Computed values

YbCeSe₃ [Cmcm], (110) surface, thickness t = 15.2 Å | GGA-PBEsol (remark: doubtful) | density of states within about 0.2 eV of the Fermi level 4.459 states/eV per atom
Zr₂CuSi₄ [Cmcm], (001) surface, thickness t = 9.2 Å | GGA-PBEsol | work function 4.39 eV
Zr₂TiAu [P4/mmm], neutral zirconium antisite on the titanium site, cell size N_atoms = 32 | GGA-PBEsol | density of states within about 0.4 eV of the Fermi level 0.862 states/eV per atom
eta-carbide-type Ti₄Ni₂O, molybdenum atom occupying a titanium lattice site (16-fold site), 1-in-16 replacement | GGA-PBEsol | density of states within about 0.4 eV of the Fermi level 1.011 states/eV per atom | spin polarisation near the Fermi level 2.28 % | largest spin moment on one atom 0.142 μB
ZrTa₂NbN₄ [P4mm], tin atom occupying a zirconium lattice site, 1-in-4 replacement | r2SCAN meta-GGA | density of states within about 0.4 eV of the Fermi level 0.372 states/eV per atom
diyttrium carbide [P3̄m1], (112̄0) surface, thickness t = 8.9 Å | r2SCAN meta-GGA | surface energy 1.30 J/m²
Y3PtZn3Si2 [P-62m], (10-10) surface, 11.7 Å film | PET-OMAD-S (machine-learned potential) | surface energy 1.46 J/m²
MgScAu₂, (110)-oriented film, ca. 9 Å thick | r2SCAN meta-GGA | density of states within about 0.2 eV of the Fermi level 0.549 states/eV per atom
TaNb₂Si₂Ge₄ [P1] | GGA-PBEsol | formation energy -0.47 eV per atom
LiSbS₂ [R3̄], neutral copper interstitial defect, 48-atom supercell, referenced to the pure elements | GGA-PBEsol | formation energy 0.17 eV
In₇AsSb₆ [R3m] | r2SCAN meta-GGA | density of states within about 0.4 eV of the Fermi level 0.060 states/eV per atom
InSnSe₃, neutral missing tin atom in a sheet, 30-atom supercell, referenced to the pure elements | HSE06 hybrid DFT (remark: doubtful: it includes the strain energy of another functional's geometry) | formation energy 1.90 eV
Ba₂Zn₃In₄Sn [P4̄m2] | r2SCAN meta-GGA | density of states within about 0.4 eV of the Fermi level 0.351 states/eV per atom
RhAu₂Bi₄ [C2/m], neutral missing rhodium atom, cell size N_atoms = 28 | r2SCAN meta-GGA | mean outward shift of the defect site's first shell of neighbours 0.021 Å | largest shift of a host atom 0.521 Å
ordered Mg₀.₅Zn₀.₅Te [Pna2₁], (010) surface, thickness t = 8.9 Å | r²SCAN+D3(BJ)+SOC | ionization energy 5.67 eV
Zr₄SnSe₁₀, neutral missing selenium atom (site 1 of 5) in a sheet, 30-atom supercell, referenced to the pure elements | GGA-PBEsol | formation energy 2.38 eV
Nb₂ZnAl₃ [P6₃/mmc] | r2SCAN meta-GGA | lattice constant a 5.132 Å | lattice constant c 8.115 Å
Rb₃K₂CuSb₂ [R3̄m], calcium atom occupying a rubidium lattice site (next to 3 Cu, 4 K, 4 Rb and 3 Sb), 1-in-12 replacement | GGA-PBEsol (remark: doubtful: the moment doesn't fit the electron count, so bands are partly filled on this k-mesh) | net spin moment of the cell 0.750 μB | largest spin moment on one atom 0.111 μB
tetragonal potassium borohydride, (100) surface, thickness t = 4.6 Å | PBEsol+D3(BJ) | ionization energy 6.61 eV
ordered W₀.₅Mo₀.₅S₂ [Cm], freestanding sheet, number of layers: 1 | DFT-LDA | ionization energy 6.10 eV
V₅S₄ [I4/m], sodium atom occupying a vanadium lattice site (7-fold site), 1-in-15 replacement | r2SCAN meta-GGA (remark: doubtful: the average over energy may be far from the value at the Fermi level itself, and can even change the other way) | density of states within about 0.4 eV of the Fermi level 0.577 states/eV per atom
RhCu4Al5 [P4/m], (110) surface, 13.9 Å film | r2SCAN meta-GGA | mean distance to the nearest neighbour 2.516 Å | distance between the film's outermost nuclei 12.85 Å | shortest distance between two atoms 2.452 Å
Y₂SiS [I4₁/amd] | HSE06 hybrid DFT | bulk modulus 78 GPa
lead(IV) sulfide, (010)-oriented film, ≈10 Å thick, Pb → Ge substitution at the outermost Pb sites | rMS-RPBEl (remark: doubtful: the gap is so narrow that the bands may be crossed or inverted) | calculated smallest direct gap 0.121 eV